Computed values

PBEsol run on RuAl (ruthenium aluminide) in #221, randomly placed Cu atoms on Ru sites, concentration 24% on the ruthenium sublattice, 11.8 per 100 sites overall finished: rms displacement u_rms of atoms from their lattice sites = 0.07 angstrom, largest principal strain against the perfect crystal at equal volume (in any cell, uncertain by up to 2 points) = 0.5 %
rev-vdW-DF2 on r²SCAN+rVV10 geometries run on amorphous SiOCN (hydrogen content 11 at.%, cell composition Si40O40N18C10H14), reaction Si-N + NH3 → Si-NH2 + H-N of one molecule with one Si-N bond, for cleavage of one typical 1.73 Å bond between the Si under attack (bound to 2 O, 1 N, 1 C) and the departing N (bound to 3 Si, at 116° and 118° to that bond) (remark: not checked against measurements; the glass is a bond-switching model) finished: ΔE(free molecule + empty glass → pre-reaction complex) = -0.64 eV
rev-vdW-DF2 run on surface reaction CH3N(C)CH_ads → CH3NC_ads + CH_ads over Ni(111) (remark: this method missed its lab check) finished: activation barrier relative to the adsorbed reactant = 0.42 eV
PBE0-D3(BJ)/SMD//B3LYP-D4 run on reaction Sn(OH)3-OSn(OH)2CH3 + HCl (aqueous Sn–O cleavage, tin-oxo resist cluster model), reactants plus 3 explicit H2O, preformed etchant complex conc. 1 M, incoming group attaches to the metal first (remark: this method missed its lab check; the metal has fewer neighbors than in many solids, so may react far more easily than its film; the metal may hold too few waters; ωB97M-V's barriers on metals are below measured ones; forms with a further bridge, which can be much lower, were left out) finished: Gibbs free energy barrier at 25 °C (largest rise from the reactants or any preceding minimum) = 26.5 kJ mol⁻¹, log10 of the pseudo-first-order Eyring rate constant per bond in s⁻¹ at 25 °C and 1 mol/L preassociated etchant = 8.1
r²SCAN+rVV10 run on (2×1)-reconstructed Si(100) surface with each dimer atom capped by a single H, band of the antisymmetric deformation of CH3 bonded to N (8 modes per cell) at the reacting site after the step Si-H* + HfCp(NMe2)3 → Si-Hf(C5H5)(NMe2)2* + HNMe2, in-plane cell area of 1.2 nm² (remark: not checked against measurements; this method's intensities are noisy on Si and Ge, and weak ones by twofold or more; the product may have lower forms) finished: integrated IR absorption intensity per cell, polarised along the surface normal = 5.5 km/mol
scalar-relativistic CCSD(T) run on isolated system of one neutral potassium atom and one neutral iron atom, classical trajectories on the repulsive branch of the lowest potential curve found, at the stated c.m. energy (remark: not checked against measurements) finished: momentum transfer cross-section σmt at a collision energy of 100 eV = 3.09 Å², momentum transfer cross-section σmt at a collision energy of 300 eV = 1.81 Å², momentum transfer cross-section σmt at a collision energy of 1000 eV = 0.966 Å², momentum transfer cross-section σmt at a collision energy of 3000 eV = 0.461 Å²
PBEsol run on amorphous-phase Ru60W15N25, melted and then quenched (remark: a learned potential made the glass) finished: density = 12.3 g/cm³
transition-state theory on optB88-vdW//r²SCAN+rVV10 run on bare TiN(100), (2,4-dimethylpentadienyl)(ethylcyclopentadienyl)ruthenium adsorbed on a full inhibitor layer of trimethoxy(propyl)silane (bound by Si(nPr)(OMe)3 → SiC5H13O2* + CH3O*; 1.7 per nm²), 1.78 nm² cell, gas at 10 Pa (remark: not checked against measurements; its electronic state is in doubt; with estimated vibrations) finished: log10 of the equilibrium site occupancy (fraction of sites) by the intact molecule at 250 °C, neglecting reactions = -8.0
ωB97M-V//ωB97X-D3(BJ) run on gaseous SnMe2(Me-amd), name: (N,N'-dimethylacetamidinato)dimethyltin (remark: not checked against measurements) finished: EA_ad (rearranged anion structure) = 1.88 eV
CCSD(T)//ωB97X-D3(BJ) run on the gas-phase dissociative electron attachment e⁻ + SbBr → Sb + Br⁻ (remark: not checked against measurements) finished: thermodynamic energy threshold E_thr at 0 K = -0.79 eV
PBEsol on r²SCAN+rVV10 geometries run on wurtzite AlN with Sc replacing Al at the 180° domain wall on (10-10), zigzag IDB* kept flat while moving past a defect of charge 0, one per 94 Å² of wall, crystal biaxially strained by +4% in the basal plane (remark: not checked against measurements) finished: Eb (wall step through the defect, easier direction) = 1.623 eV, domain-wall step barrier through the defect, harder direction = 1.791 eV, maximum cumulative energy rise as the domain wall passes the defect, easier direction = 1.926 eV, overall DW propagation barrier across the defect site (harder direction) = 1.932 eV, activation energy for motion of an equal area of pristine domain wall = 1.765 eV
r²SCAN ΔSCF on r²SCAN+rVV10 geometries run on bare Ge(100) in the p(2×2) buckled-dimer reconstruction, Cl atom (bonded to Ge of the surface) of reacted ClF3 (split into Cl (on Ge) and 3 × F (on Ge)), adsorption density 0.78 nm⁻² (remark: not checked against measurements; other products may be lower) finished: Cl 2p3/2 CLS relative to Cl coordinated to 3 F in an isolated ClF3 molecule = -9.73 eV, ΔBE_initial(Cl 2p3/2) vs. Cl bonded to 3 F in ClF3(g) = -6.75 eV, electronic relaxation part of the chlorine 2p3/2 XPS shift, referenced to Cl attached to 3 F in ClF3 vapour = -2.98 eV